With ωB97X-D3(BJ), we obtain for the gas-phase reaction of RhCl(PF3) with GeH4 giving the oxidative-addition product RhH(GeH3)Cl(PF3) a Hirshfeld charge of the rhodium atom in the product of 0.20 e.